First-principles data

| crystal | space group | system | lab value | theory | remark | result |
|---|---|---|---|---|---|---|
| P | Cmce | - | - | PBE+D3(BJ) | - | average DOS within approximately ±0.4 eV of the Fermi level 0.080 states/eV per atom |
| TiGeSi | No. 15 | - | - | PBE | - | lattice constant a 4.934 Å; b-axis lattice constant 8.469 Å; c lattice constant 4.996 Å |
| MgZnGe2O6 | R3 | Ga substituting for Ge (site 2 of 2), 25% Ga | - | r2SCAN+D3(BJ) | - | net spin magnetisation per cell 1 μB; largest single-site spin moment (m_max) 0.111 μB |
| HfSnS4 | P-3m1 | Nb substituting for Hf, 1 in 4 | - | B3LYP | doubtful | computed largest Eg near the Fermi energy 0.919 eV; net spin magnetisation per cell 1 μB; largest single-site spin moment (m_max) 0.650 μB |
| AlBN2 | No. 8 | (010) slab, 6.7 Å thick | - | HSE06@PBE | - | computed minimum direct band gap 3.170 eV |
| LiC6 | P6/mmm | - | - | SevenNet-l3i5 (machine-learned potential) | - | E_form -0.11 eV atom⁻¹ |
| GaInSeTe | No. 5 | (100) slab, 12.7 Å thick | - | PBE | - | VBM depth below vacuum 5.09 eV |
| Li2GeSeS2 | No. 9 | - | - | PBEsol | - | effective mass of electrons 0.46 m_0 |
| FeLiRb2F6 | No. 164 | (11-20) slab, 12.1 Å thick | - | PBE | - | largest single-site spin moment (m_max) 3.911 μB |
| W4S7Te | No. 8 | 2D sheet, number of layers: 1 | - | HSE06@PBE | doubtful | VBM depth below vacuum 5.96 eV |
| IrSbS | No. 31 | - | - | RPBE | doubtful: it includes the strain energy of another functional's geometry | E_form -0.26 eV atom⁻¹ |
| GaAlS3 | C2/m | (001) surface, 20.3 Å film | - | PBEsol | - | E_vac − E_CBM 5.29 eV |
| PdTa2S4Se2 | C2/m | sheet, 1 layer | - | PBE+D3(BJ) | - | avg. NN distance rNN 2.442 Å; vertical height h between the lowest and highest atoms 3.674 Å; lattice constant a 3.276 Å; b-axis lattice constant 18.48 Å |
| Rb2CO3 | P63/mcm | (10-11) surface, 4.1 Å film | - | PBE0@PBE | - | VBM depth below vacuum 5.27 eV |
| NiFeP4 | No. 10 | - | - | LDA | - | average DOS within approximately ±0.2 eV of the Fermi level 0.197 states/eV per atom; degree of spin polarisation around EF 19.16 %; largest single-site spin moment (m_max) 0.626 μB |
| ZrRuNiSi2 | I-4m2 | (100) surface, 7.7 Å film | - | PBE | - | E_surf 2.31 J/m^2 |
| Ge3Si6C | No. 8 | (010) slab, 7.5 Å thick | - | PBE | - | E_vac − E_CBM 4.53 eV |
| In2B | No. 58 | (001) slab, 7.6 Å thick | - | PBE | - | E_surf 0.64 J/m^2 |
| Hg2SSe | No. 186 | (10-10) slab, 3.8 Å thick | - | HSE06 | - | VBM depth below vacuum 5.92 eV |
| M'-YTaO4 | P2/c | - | - | PBE | - | average distance between Ta and its 4 nearest neighbours 1.935 Å |
| Ru (ruthenium) | No. 225 | - | Ru (P63/mmc): Young's modulus 410 GPa (polycrystal, as cast); Ru (hcp, P63/mmc): shear modulus 173 GPa, Poisson's ratio 0.25 | PET-OMAD-S (machine-learned potential) | - | arithmetic mean of the Voigt and Reuss shear moduli 204.7 GPa; Young's modulus E in the Hill approximation 508.0 GPa; c11 545.4 GPa; c12 217.6 GPa; c44 237.5 GPa; VRH Poisson's ratio 0.241 |
| TiTaSi4 | Amm2 | Ge substituting for Si (site 4 of 4), 12.5% Ge | - | PBEsol | - | average DOS within approximately ±0.4 eV of the Fermi level 0.436 states/eV per atom |
| HgCd3S3Se | No. 156 | neutral Se_{i} center, calculated in a cell of 32 atoms | - | LDA | - | computed electronic gap between occupied and empty levels 0.033 eV |
| KCl (potassium chloride) | - | (001) slab, 18.7 Å thick | KCl (Fm-3m): electron affinity 0.38 eV (single crystal, additively coloured crystal with K colloids, 300-450 C, assuming metal work function 2.2 eV, electronic conductivity temperature dependence) | PBEsol | - | E_vac − E_CBM 1.20 eV |